crystal & case & theory & remark & initial-state La 3d binding-energy shift from the perfect crystal (one atom 3.0 Å from the defect's centre) [eV] & initial-state La 3d binding-energy shift from the perfect crystal (one atom 3.1 Å from the defect's centre, the lower in value of 2 sorts there) [eV] & initial-state La 3d binding-energy shift from the perfect crystal (one atom 3.1 Å from the defect's centre, the higher in value of 2 sorts there) [eV] & initial-state La 3d binding-energy shift from the perfect crystal (one atom 3.2 Å from the defect's centre) [eV] & initial-state La 3d binding-energy shift from the perfect crystal (one atom 4.0 Å from the defect's centre) [eV] & initial-state La 3d binding-energy shift from the perfect crystal (one atom 4.2 Å from the defect's centre) [eV] \\
\hline
hexagonal La2O3 & Zr_{La}–V_{O}, charge +1, on the O site with 6 La at 2.73 Å & r2SCAN meta-GGA & such values missed their lab check, which had only other elements & 0.01 & 0.05 & 0.11 & -0.03 & 0.27 & 0.21 \\